TASK run on interstitial oxygen close to the interface of a-HfO2 on 1L WSe2, 0.1 Å into the monolayer WSe2 from interface 1, bonded to 1 Hf + 1 Se at charge 0, bonded to 3 Hf at charge -2 (remark: one site in one model; a metastable level in HSE06; includes a wider rearrangement of the stack; not converged with the cell's size; the same calculation in HSE06 missed its lab check) finished: trap energy above the valence band of 1L WSe2, 0/-1 transition = 0.78 eV
HISS run on O vacancy near the interface of amorphous Al2O3 on monolayer WSe2, 2.5 Å into the amorphous Al2O3 from interface 2, at a site bonded to 3 Al (remark: one site in one model; a metastable level in HSE06; the same calculation in HSE06 missed its lab check) finished: trap energy above the valence band of 1L WSe2, +1/0 transition = 0.08 eV